Within HSE06 hybrid DFT, rhombohedral CrHgF6 [R-3] (remark: without LO-TO splitting) is found to have a highest Γ-point phonon frequency of 640 cm-1.
Zr3Mo [Imma] was studied in HSEsol, where its volume equals 20 Å³ per atom.
Within HSE06 hybrid DFT, pyrite-type GeN2 [Pa-3] (at 5 GPa) is found to have a calculated band gap E_g of 4.1 eV.
hexagonal CaCsCO3F [P-6m2] was studied in SevenNet-l3i5 (machine-learned potential), where its lowest zone-center optical phonon frequency (negative if imaginary) equals -107.3 cm-1.